According to DFT-HSE06, a H interstitial defect in Ga3CuAs2Se2 (space group P-4m2) (remark: further charges may be stable) has a (+/−) thermodynamic transition level above the valence band edge of 0.88 eV and a (+/−) thermodynamic transition level below the conduction band edge of 0.09 eV.
According to DD-RSH-CAM, substitutional Se on the As site in IrSbAs (space group P2_1/c) (remark: further charges may be stable) has a (+/−) thermodynamic transition level above the valence band edge of 0.67 eV and a (+/−) thermodynamic transition level below the conduction band edge of 0.42 eV.
According to DFT-HSE06, Cr on Cu's site in Cu3PSe4 (space group Pmn21) (site 2a at 0 0.15 0) has a (+/0) thermodynamic transition level above the valence band edge of 0.20 eV and a (+/0) thermodynamic transition level below the conduction band edge of 0.86 eV.
According to DFT-r2SCAN, substitutional Cr on the Mg site in a-Mg14.29Al28.57O57.14 (mean of the individual site values) (remark: the same calculation in HSE06 failed its lab check; a learned potential made the glass) has a (3+/2+) thermodynamic transition level above the valence band edge of -0.60 eV, a (2+/+) thermodynamic transition level above the valence band edge of 0.49 eV, a (+/0) thermodynamic transition level above the valence band edge of 2.29 eV, a (0/−) thermodynamic transition level above the valence band edge of 4.26 eV and a (3+/+) thermodynamic transition level above the valence band edge of -0.05 eV.
According to DFT-HSE06, substitutional Se on the Sb site in orthorhombic zinc monoantimonide (space group Pbca) (remark: further charges may be stable) has a (+/−) thermodynamic transition level above the valence band edge of 0.26 eV, a (+/−) thermodynamic transition level below the conduction band edge of 0.36 eV, a (−/3−) thermodynamic transition level above the valence band edge of 0.62 eV and a (−/3−) thermodynamic transition level below the conduction band edge of 0.00 eV.
At the DD-RSH-CAM level, interstitial H in SrCa3Ge2 (space group Pmc21) shows a (+/−) thermodynamic transition level above the valence band edge of 0.25 eV and a (+/−) thermodynamic transition level below the conduction band edge of 0.51 eV.
At the r²SCAN with HSE06 band edges level, substitutional Nb on the W site in W2InCuO8 (space group C2/c) shows a (0/−) thermodynamic transition level above the valence band edge of 0.09 eV and a (0/−) thermodynamic transition level below the conduction band edge of 1.59 eV.
According to r²SCAN+rVV10 with HSE06 band edges, substitutional F on the O site in Bi2Ba4O (space group I4mm) has a (+/0) thermodynamic transition level above the valence band edge of 1.06 eV.
At the DFT-HSE06 level, Cl on Se's site in BiSiSe3 (space group R-3) shows a (+/−) thermodynamic transition level above the valence band edge of 0.76 eV and a (+/−) thermodynamic transition level below the conduction band edge of 0.54 eV.
At the DD-RSH-CAM level, an O monovacancy in AgVO3·H2O (space group Pnma) (Wyckoff position 4c at (0.45, 0.25, 0.84)) shows a (2+/+) thermodynamic transition level above the valence band edge of 1.21 eV.
According to DFT-HSE06, substitutional Cu on the Si site in zincblende Ge0.5Si0.5 has a (0/−) thermodynamic transition level above the valence band edge of 0.35 eV, a (0/−) thermodynamic transition level below the conduction band edge of 0.75 eV, a (−/2−) thermodynamic transition level above the valence band edge of 0.80 eV and a (−/2−) thermodynamic transition level below the conduction band edge of 0.29 eV.
At the DFT-HSE06 level, substitutional Fe on the Cu site in CuYBaTe3 (space group Cmcm) shows a (+/0) thermodynamic transition level above the valence band edge of 0.71 eV and a (+/0) thermodynamic transition level below the conduction band edge of 0.46 eV.
According to r²SCAN with HSE06 band edges, the O self-interstitial in orthorhombic barium disilicate has a (2+/+) thermodynamic transition level above the valence band edge of 0.28 eV.
According to DFT-HSE06, the Ir self-interstitial in iridium(III) sulfide (space group Pbcn) has a (2+/+) thermodynamic transition level above the valence band edge of 0.29 eV, a (2+/+) thermodynamic transition level below the conduction band edge of 1.49 eV, a (+/0) thermodynamic transition level above the valence band edge of 0.62 eV, a (+/0) thermodynamic transition level below the conduction band edge of 1.16 eV, a (0/−) thermodynamic transition level above the valence band edge of 1.18 eV and a (0/−) thermodynamic transition level below the conduction band edge of 0.60 eV.
According to DFT-HSE06, a defect pair of substitutional Hf on the Al site and substitutional Hf on the Al site in rhombohedral LAO (remark: the host may rearrange around Hf_Al–Hf_Al(0); the host may rearrange around Hf_Al–Hf_Al(-1)) has a (0/−) thermodynamic transition level above the valence band edge of 5.37 eV and a (0/−) thermodynamic transition level below the conduction band edge of 0.09 eV.
At the DFT-HSE06 level, a defect pair of a substitutional Sn dopant and a substitutional In dopant in silicon (remark: at or just beyond a band edge in HSE06) shows a (+/0) thermodynamic transition level above the valence band edge of -0.02 eV and a (+/0) thermodynamic transition level below the conduction band edge of 1.16 eV.
At the DD-RSH-CAM level, Si on P's site in α-FeP4 (space group P21/c) (site 4e at 0.49 0.22 0.97) shows a (0/−) thermodynamic transition level above the valence band edge of 1.11 eV and a (0/−) thermodynamic transition level below the conduction band edge of 0.71 eV.
At the DFT-HSE06 level, substitutional Pt on the Zn site in indium gallium zinc oxide (space group R3m) (remark: further charges may be stable) shows a (3+/2+) thermodynamic transition level above the valence band edge of 0.20 eV, a (3+/2+) thermodynamic transition level below the conduction band edge of 2.82 eV, a (2+/+) thermodynamic transition level above the valence band edge of 1.18 eV, a (2+/+) thermodynamic transition level below the conduction band edge of 1.85 eV, a (+/0) thermodynamic transition level above the valence band edge of 2.13 eV and a (+/0) thermodynamic transition level below the conduction band edge of 0.90 eV.
At the r²SCAN with HSE06 band edges level, substitutional C on the O site in beta-magnesium pyrophosphate (space group C2/m) (Wyckoff position 2c at (0, 0, 0.5)) shows a (2+/+) thermodynamic transition level above the valence band edge of 1.27 eV.
At the DD-RSH-CAM level, the B self-interstitial in lithium metaborate (space group I-42d) (remark: further charges may be stable) shows a (3+/+) thermodynamic transition level above the valence band edge of 5.20 eV, a (3+/+) thermodynamic transition level below the conduction band edge of 6.49 eV, a (+/−) thermodynamic transition level above the valence band edge of 7.30 eV, a (+/−) thermodynamic transition level below the conduction band edge of 4.39 eV, a (−/2−) thermodynamic transition level above the valence band edge of 8.89 eV and a (−/2−) thermodynamic transition level below the conduction band edge of 2.81 eV.
At the r²SCAN+rVV10 with HSE06 band edges level, F on the Bi site in Bi3Ca5F (space group I4/mcm) (8h site at (0.34, 0.84, 0)) (remark: further charges may be stable) shows a (2+/0) thermodynamic transition level above the valence band edge of 0.28 eV and a (2+/0) thermodynamic transition level below the conduction band edge of 0.14 eV.
According to DFT-HSE06, Cr on Sn's site in Cu2CdSnTe4 (space group I-42m) has a (0/−) thermodynamic transition level above the valence band edge of 0.22 eV and a (0/−) thermodynamic transition level below the conduction band edge of 0.48 eV.
At the r²SCAN with HSE06 band edges level, a Ge monovacancy in Al2GeSe (space group I-42d) (remark: further charges may be stable) shows a (0/−) thermodynamic transition level above the valence band edge of 1.08 eV, a (0/−) thermodynamic transition level below the conduction band edge of 0.73 eV, a (−/2−) thermodynamic transition level above the valence band edge of 1.14 eV and a (−/2−) thermodynamic transition level below the conduction band edge of 0.67 eV.
At the DFT-HSE06 level, Ge on the Zn site in kesterite ZnCu2GeTe4 (remark: further charges may be stable) shows a (2+/+) thermodynamic transition level above the valence band edge of 0.18 eV, a (2+/+) thermodynamic transition level below the conduction band edge of 0.37 eV, a (+/0) thermodynamic transition level above the valence band edge of 0.46 eV and a (+/0) thermodynamic transition level below the conduction band edge of 0.09 eV.
At the r²SCAN+rVV10 with HSE06 band edges level, N vacancy in hexagonal antiperovskite Ba3SbN (space group P63/mmc) (remark: further charges may be stable) shows a (3+/2+) thermodynamic transition level above the valence band edge of 0.30 eV, a (2+/+) thermodynamic transition level above the valence band edge of 1.22 eV, a (2+/+) thermodynamic transition level below the conduction band edge of 0.21 eV and a (+/0) thermodynamic transition level above the valence band edge of 1.43 eV.
According to DFT-HSE06, the S self-interstitial in ordered CdTe0.2S0.8 (space group I-4m2) (remark: further charges may be stable) has a (2+/0) thermodynamic transition level above the valence band edge of 0.29 eV and a (2+/0) thermodynamic transition level below the conduction band edge of 1.09 eV.
At the DFT-HSE06 level, interstitial Sb in GeSb2Te4 (space group R3m) shows a (3+/+) thermodynamic transition level above the valence band edge of 0.28 eV and a (3+/+) thermodynamic transition level below the conduction band edge of 0.12 eV.
According to DFT-HSE06, Al vacancy in Ag2GaAlSe4 (space group I-4) has a (0/−) thermodynamic transition level above the valence band edge of 0.69 eV, a (0/−) thermodynamic transition level below the conduction band edge of 1.19 eV, a (−/2−) thermodynamic transition level above the valence band edge of 1.22 eV and a (−/2−) thermodynamic transition level below the conduction band edge of 0.66 eV.
According to DD-RSH-CAM, a P monovacancy in HgNa4P2 (space group R-3m) has a (+/0) thermodynamic transition level above the valence band edge of 1.58 eV, a (+/0) thermodynamic transition level below the conduction band edge of 0.54 eV, a (0/−) thermodynamic transition level above the valence band edge of 2.04 eV and a (0/−) thermodynamic transition level below the conduction band edge of 0.07 eV.
At the DD-RSH-CAM level, substitutional Tb on the Bi site in CuBi2KS4 (space group Cmc2_1) (position 4a, x/a = 0, y/b = 0.35, z/c = 0.21) (remark: 4f levels left out) shows a (+/0) thermodynamic transition level above the valence band edge of 0.66 eV and a (+/0) thermodynamic transition level below the conduction band edge of 0.97 eV.
At the DFT-HSE06 level, an Ag interstitial defect in a-Si42.86N57.14 (mean of the individual site values) (remark: this method failed its lab check in oxides; a learned potential made the glass; often metastable; the carrier often lies away from the defect) shows a (3+/2+) thermodynamic transition level above the valence band edge of -0.08 eV and a (3+/2+) thermodynamic transition level below the conduction band edge of 4.29 eV.
According to r²SCAN with HSE06 band edges, substitutional vanadium on the Nb site in dysprosium niobate (space group I4_1/a) (remark: further charges may be stable; 4f levels left out) has a (2+/0) thermodynamic transition level above the valence band edge of 0.67 eV, a (2+/0) thermodynamic transition level below the conduction band edge of 4.79 eV, a (0/−) thermodynamic transition level above the valence band edge of 3.91 eV, a (0/−) thermodynamic transition level below the conduction band edge of 1.54 eV, a (−/2−) thermodynamic transition level above the valence band edge of 4.20 eV and a (−/2−) thermodynamic transition level below the conduction band edge of 1.26 eV.